Calculated properties

crystal	symmetry	system	theory	result
ordered AlAs0.75Sb0.25	R3m	-	PBEsol	bulk modulus 66 GPa
LiSnBi	F-43m	-	vdW-DF-cx	density of states within about 0.2 eV of the Fermi level 0.330 states/eV per atom; mean Fermi velocity 5.762 10⁵ m/s
SnMo2ReS8	P3m1	-	PBE+D3(BJ)	formation energy -0.6 eV per atom
Ti	P6/mmm	-	LDA	lowest optical phonon at the zone centre (negative if imaginary) 133.5 cm⁻¹
In3PAsSb	Imm2	+1.5% isotropic strain within the (100) plane	PET-MAD-S 1.6 (machine-learned potential)	volume 30 Å³ per atom
PdNiGe	Amm2	-	PBE	formation energy -0.4 eV per atom
Cs3TaNb2O9	Cmmm	-	HSE06@PBE	calculated band gap 3.2 eV
CsGaF4	I-4m2	-	GW (G0W0@PBE)	calculated smallest direct gap 9.794 eV